Q: What does r2SCAN give for a (001)-oriented surface of Ge1 Sc5 Se5 (space group No. 12)?
A: The E_surf is 0.7 J m⁻².

Task: estimate the r2SCAN result for the (001) surface of CoNiBe2 (space group P4/mmm) (no spin).
Answer: E_surf 2.9 J m⁻²